compound, space group, case, functional, remark, result
Cu, Fm-3m, "(111) cleavage with Te replacing Cu atoms at the fracture plane, Te coverage 4.52 atoms nm⁻² or 1 per 4 primitive 1×1 cells, no net cell charge, cleavage through a 2.06 Å interlayer gap", r2SCAN meta-GGA, not checked against measurements, Griffith work of fracture after relaxation (both fracture surfaces together) 1.022 J/m2
AlN, P63mc, "cleavage fracture on (10-10) planes, wurtzite phase, interplanar distance 1.79 Å at the cut, each surface terminated by Al and N", HSE06 on r²SCAN geometries, not checked against measurements, "relaxed cleavage energy (sum over both faces, 1×1 cell) 4.67 J/m2"
CTa, Fm-3m, "cleavage fracture on (100) planes, both surfaces Ta–C terminated, initial interplanar distance 2.23 Å at the cleavage plane", RPBE on rescaled r²SCAN geometries, not checked against measurements, "relaxed cleavage energy (sum over both faces, 1×1 cell) 2.69 J/m2; unrelaxed cleavage energy (total for both faces) 3.57 J/m2; critical stress σc for rigid cleavage, estimated at the r²SCAN peak-stress opening 33.7 GPa"
FLi, Fm-3m, "cleavage fracture on (110) planes, stepped fracture surface, lateral cell size 3.99 Å by 5.64 Å", r²SCAN+rVV10 on r²SCAN geometries, not checked against measurements, ideal work of separation to form two relaxed surfaces in the most favorable configuration found with r2SCAN 1.694 J/m2